{"formula": "OH-terminated α-cristobalite SiO₂(101) bearing 4.9 single Si–OH groups per square nanometer", "case": "C atom (in a molecule with no bond to the surface; bonded to H and 2 C; one of 2 alike) of intact adsorbed Ni(acac)2, adsorbed at an areal density of 0.61/nm²", "xc": "HSE06 ΔSCF on r²SCAN+rVV10 geometries", "remark": "not checked against measurements", "core-level C 1s binding-energy shift (relative to C bonded to H and 2 C in gaseous Ni(acac)2) [eV]": 0.49}
{"formula": "monoclinic HfO₂", "sg": "P2₁/c", "case": "(Va_O–Ca_Hf) defect complex, charge -1, spin 1/2, on the O site with 3 Hf at a mean 2.08 Å, about C1 symmetry, nucleus: O with 3 Hf at 2.09 to 2.22 Å and 1 Ca at 2.33 Å, 4.52 Å from the atom with the most spin", "xc": "HSE06 hybrid DFT", "N_p↑ − N_p↓ in the atom's PAW sphere [electrons]": 0.011}
{"formula": "O vacancy–N complex near the amorphous Al₂O₃/bixbyite In₂O₃(001) interface", "case": "2.4 Å from interface 1, on the bixbyite In₂O₃ side", "xc": "HSE06 hybrid DFT", "remark": "one site in one model; the passivant doesn't stay bonded at the defect", "net spin polarization N↑ − N↓ in charge state +5 [μ_B]": 0.00, "length of the shortest bond formed by the N atom, with O, charge state +5 [Å]": 1.232, "intrinsic atomic orbital (IAO) partial charge of N in charge state +5 [e]": 0.36}
{"formula": "GaN", "case": "Auᵢ, charge +2, spin 1/2, about Cs symmetry, nucleus: Ga with 4 N at 1.95 to 1.98 Å, 2.75 Å from the atom with the most spin", "xc": "HSE06 hybrid DFT", "remark": "the isotropic part lacks core polarization", "⁶⁹Ga isotropic hyperfine coupling [MHz]": -16.5, "Ga-69 dipolar hyperfine constant A_dip (A∥ = A_iso + 2A_dip) [MHz]": 0.61}
{"formula": "BH2OC(CF3)(CHC(CF3)(O)) adsorbed on Rh(100)", "xc": "rev-vdW-DF2", "remark": "a lower, chelated state may have been missed; some starts fell apart, so it may be short-lived", "change in zero-point energy upon adsorption [eV]": -0.18, "net charge of the adsorbed species by Bader analysis [e]": -0.79, "ΔWF on adsorption, 1.82 nm² per adsorbate [eV]": 0.24, "ω_max of the adsorbate (harmonic) [cm⁻¹]": 2986}
{"formula": "monolayer MoSe₂ with an adsorbed Pd_3 cluster", "case": "most stable configuration found, no reaction with the surface", "xc": "r²SCAN+rVV10", "remark": "this method missed its lab check", "energy gain per atom on clustering of isolated adatoms (positive if clustering is favourable) [eV]": 0.17, "E_(N−1) + E_1 − E_N (adsorbed clusters and isolated adatom) [eV]": 0.42, "energy released per atom on forming the adsorbed cluster from free gas-phase atoms (positive if exothermic) [eV]": 2.65}
{"formula": "gas-phase dissociative ionization e⁻ + MoEtCl4 → MoCl4⁺ + C2H5 + 2 e⁻", "xc": "CCSD(T)//ωB97X-D3(BJ)", "remark": "not checked against measurements; some of this molecule's thresholds have a large triples correction", "thermochemical onset at 0 K [eV]": 9.87}
{"formula": "one Mn adatom at the A step of Cu(111), the step with a square microfacet", "xc": "r²SCAN+rVV10", "remark": "this method missed its lab check on barriers", "hop barrier on the terrace at the top of the step [eV]": 0.033, "edge-diffusion activation barrier at the lower step edge (hop mechanism) [eV]": 0.237, "hopping barrier for interlayer transport down the step, measured from the upper-edge site [eV]": 0.551, "ES barrier for descent by hopping, E_saddle(step) − E_saddle(terrace) [eV]": 0.552, "push-out barrier for step descent, from the upper edge [eV]": 0.435, "Ehrlich–Schwoebel barrier for exchange (step-descent saddle energy minus terrace saddle energy) [eV]": 0.435}
{"formula": "Ge(001)-(2×1) with no spectator adsorbates around the reaction site", "case": "reaction H* + Br* → HBr(g) (recombinative desorption) at neighbouring atoms of two dimers in one row (Ge-H and Sn-Br), slab model with a 2.56 nm² lateral cell", "xc": "RPBE//r²SCAN+rVV10", "remark": "not checked against measurements", "energy change of reaction, final state = separated products [eV]": 1.20}
{"formula": "O at the coincidence interface of Cu(111) with W(110)", "case": "substituting on the most compressed Cu site, one solute atom per 1.11 nm², matched at 10:8 surface cells, rotated by 5.3°, W strained by -0.3% and -2.3%", "xc": "r2SCAN meta-GGA", "remark": "not checked against measurements; an idealized interface, with no sites tried inside the W", "segregation energy relative to an interstitial site in bulk Cu (negative = favorable segregation) [eV]": 0.21}
{"formula": "oxygen vacancy with an added sulfur atom near the interface of monoclinic HfO₂(001) deposited on amorphous SiO₂", "case": "m-HfO₂ side of interface 1, defect-interface separation 0.2 Å", "xc": "r2SCAN meta-GGA", "remark": "one site in one model; not checked against measurements", "E_bind of S (isolated-atom reference, positive = stable against loss of the atom), same charge 0 with and without the atom [eV]": 5.18, "binding energy (positive if bound) relative to a free S atom (Fermi level at the CBM of monoclinic HfO2) [eV]": 5.07}
{"formula": "sapphire (Al₂O₃)", "case": "(Ge_Al–Ca_Al) defect complex, charge 0, atom: Ge with 6 O at 1.89 to 1.92 Å, part of the defect", "xc": "r²SCAN ΔSCF", "remark": "such values missed their lab check", "Ge 2p core-level binding energy shift relative to substitutional Ge on the Al site in charge state +1 [eV]": -0.64, "initial-state contribution to the Ge 2p core-level shift relative to substitutional Ge on the Al site in charge state +1 [eV]": -0.64, "core-hole screening contribution to the Ge 2p binding-energy shift with respect to substitutional Ge_Al with charge +1 [eV]": 0.00}
{"formula": "CH₃CCHCCH on the Al-terminated (10-11) surface of Ni₂Al₃", "xc": "rev-vdW-DF2", "minimum adsorbate–surface C–Al distance [Å]": 2.00, "max. C-C bond length (adsorbate) [Å]": 1.53}
{"formula": "undercoordinated Si atom with two Si neighbours and one O neighbour near the interface of a La-doped HfO₂/SiO₂ stack on Si(001)", "case": "0.5 Å into the Si from interface 1, the upper (001) face of Si against SiO2, total charge +1, reaction: Si-H → bare Si + H in a nearby bond", "xc": "HISS", "remark": "one path at one site in one model; the same calculation in HSE06 missed its lab check", "E_TS relative to neutral passivated site + hole at Si VBM [eV]": 2.52, "product-state energy relative to the isolated neutral passivated site and a hole at the top of the Si valence band [eV]": 1.84}
{"formula": "Al₇BN₈", "sg": "Cm", "case": "K_Al, ordered compound, not a random alloy, Wyckoff site 4b, 4 × N at d_avg = 1.90 Å", "xc": "r²SCAN with HSE06 band edges + a polaron self-interaction correction", "remark": "a lower state may be missing", "zero-phonon line for electron capture in charge state -1 [eV]": 2.69, "Franck–Condon shift for electron capture at charge -1 [eV]": 0.79, "⟨ħω⟩ (e⁻ capture, initial q = -1) [meV]": 81, "lower bound on the Huang–Rhys factor S for electron capture in charge state -1": 9.8, "classical ΔE_b for nonradiative electron capture at charge -1 [eV]": 1.14, "free-to-bound emission linewidth at 300 K (electron capture in charge state -1) [eV]": 0.62}
{"formula": "Al₃Os₂", "sg": "I4/mmm", "case": "freestanding 0.44 nm (110) film, conduction along [1-1-1] at 300 K, 2 atomic planes thick", "xc": "PBEsol on rescaled r²SCAN geometries", "remark": "not checked against measurements", "ballistic conductance per unit width for a Fermi level shift of -0.2 eV [G₀/nm]": 3.05, "ballistic conductance per unit width for a Fermi level shift of -0.1 eV [G₀/nm]": 2.98, "ballistic conductance per unit width for a Fermi level shift of +0.1 eV [G₀/nm]": 1.97, "ballistic conductance per unit width for a Fermi level shift of +0.2 eV [G₀/nm]": 1.63}
{"formula": "clean nickel (111) surface", "case": "ordered monolayer of the phosphonic acid C8H19O3P (R-PO(OH)2 → RPO3* + H2, R = octyl), 1-molecule cell, 3.21 molecules/nm²", "xc": "BEEF-vdW on rev-vdW-DF2 geometries", "remark": "this kind of calculation missed its lab check; such changes were mostly too negative", "coating-induced work function change [eV]": -0.78}
{"formula": "the aqueous cleavage of the Si-O bond of Si(OH)3-OAs(OH)2 (a cluster model of arsenic-doped oxide) by water (helped by NH3)", "case": "3 further explicit waters, etchant at 1 mol/L, an alternative to the lowest path found, associative path", "xc": "PBE0-D3(BJ)/SMD//B3LYP-D4", "remark": "this method missed its lab check", "activation free energy at 25 °C (largest rise from the reactants or any earlier minimum) [kJ/mol]": 62.3}
{"formula": "TaC", "sg": "Fm-3m", "case": "vacancy-mediated Cd diffusion, substituting for C, as a complex with a vacant C site", "xc": "r2SCAN meta-GGA", "Bader atomic charge of cadmium in the transition-state configuration [e]": -0.43, "μ(Cd) at the transition state [μ_B]": 0, "relaxation volume ΔV_rel at the transition state [Å^3]": 20.2, "minimum Cd-C distance at the transition state [Å]": 2.12, "minimum Cd-Ta distance at the transition state [Å]": 2.49}
{"formula": "reaction MoCp(CO)2(NO)* + O* → MoCp(CO)(NO)* + CO2* on Mo(111)", "xc": "harmonic transition-state theory on RPBE//rev-vdW-DF2", "remark": "a much lower path may exist; the path's real top is probably higher; only an estimate, as no saddle converged", "base-10 logarithm of the per-site reverse rate constant in s⁻¹ at 300 °C and unit coverages": -13.6}
{"formula": "H atom adsorbed on Ir(211) precovered with 2.2 methylcyclopentadienyl (MeCp) groups per nm²", "case": "slab area 1.82 × 10⁻¹⁴ cm² per cell", "xc": "rev-vdW-DF2", "net charge of the adsorbed species by Bader analysis [e]": -0.15, "work function change upon adsorption, ΔΦ [eV]": 0.03, "ω_max of the adsorbate (harmonic) [cm⁻¹]": 2068}
{"formula": "monoclinic Ga₂O₃", "case": "Cd_Ga, Ga site with 6 O ligands, mean bond length 2.00 Å, net spin moment 1 μB when the charge is 0 and 0 μB when it is -1", "xc": "HSE06 hybrid DFT", "remark": "such values missed their lab check", "free-to-bound emission linewidth at 0 K (electron capture in charge state 0) [eV]": 0.49}
{"formula": "amorphous indium gallium zinc oxide with an atomic ratio of In:Ga:Zn = 3:1:2", "case": "O atom (bonded to 4 In; 3.12 Å from the defect) at an O vacancy holding two H (charge 0; as two H on metals; the missing O was bonded to 4 In; nearest metals In at 2.1 Å, In at 2.2 Å, In at 2.5 Å, In at 2.5 Å and Ga at 3.6 Å)", "xc": "r2SCAN meta-GGA", "remark": "such values missed their lab check; a learned potential made the glass", "¹⁷O NMR quadrupolar coupling parameter C_Q [MHz]": -1.58, "quadrupolar asymmetry": 0.52}
{"formula": "bare TiSi₂ (001) substrate (C54 phase)", "case": "surface Ti atom (bonded to 8 Si, and to N and Zr of the adsorbate; 0.2 Å above the adsorbate-free surface's top heavy atom) beside reacted ZrCp(NMe2)3 (split into C9H17N2Zr (on Si and Ti) and C2H6N (on Ti)), adsorbed at an areal density of 0.64/nm²", "xc": "RPBE ΔSCF on r²SCAN+rVV10 geometries", "remark": "its lab check passed, but had no case like this; the thin slab distorts; the surface is metastable, as it has a lower form; its calibration, in a metal, may not carry over; other products may be lower", "Ti 2p3/2 core-level binding energy relative to E_F (calibrated against one experimental peak) [eV]": 454.25}